cadmium sulfide (R3m), neutral S vacancy (VS) (site 2 of 4), supercell size: 32 atoms | HSE | average outward movement of the atoms coordinating the defect site -0.225 Å | maximum change in position of a host atom 0.633 Å
InSc₂Mg (Fm-3m), neutral Mg on the Sc site (MgSc), supercell size: 32 atoms | r²SCAN | average outward movement of the atoms coordinating the defect site -0.008 Å | maximum change in position of a host atom 0.032 Å
Cd₄Ca₃SrP₆ (Cm) | HSE | excess enthalpy over a mechanical mixture of C2/m Sr₂Cd₂P₃ and C2/m Ca₂Cd₂P₃ -0.082 meV per atom
NiPtCa₂N (P4/mmm), Pb-on-Pt substitution (PbPt), sublattice concentration 1/6 | r²SCAN | substitution energy E_sub 1.2 eV
ZnHf₂C (11-20) (R-3m), d_slab = 8.1 Å | HSE | electron work function 3.2 eV
Mg4IrCu2 (R-3m) | HSE | calculated bandgap 0.0 eV
Al₃CoTa₂ (R-3m), neutral Co vacancy (VCo), 24-site supercell, all Δμ = 0 relative to the elemental phases | r²SCAN | E_form 2.0 eV
In₂Sr₃As₄ (C2/m) | GGA-PBEsol (remark: doubtful: the gap is so narrow that the bands may be inverted) | hole effective mass (harmonic mean over directions) 0.159 m0
Hf3TiS2Se6 (P3m1), neutral S interstitial, 48-atom cell, from the pure elements | r2SCAN+D3(BJ) | E_form 2.7 eV
Ga₂Ti₃N (P4₁32), neutral Ga vacancy (VGa), 24-site supercell, all Δμ = 0 relative to the elemental phases | r²SCAN | E_form 2.5 eV
Zr₅CaN₆ (010) (C2/m), d_slab = 14.6 Å | r²SCAN | electron work function 2.7 eV
In₆TeSeF₁₄ (Cm) | B3LYP (remark: doubtful: it includes the strain energy of another functional's geometry) | excess enthalpy over a mechanical mixture of P3m1 In₃SeF₇ and P3m1 In₃TeF₇ -0.102 meV per atom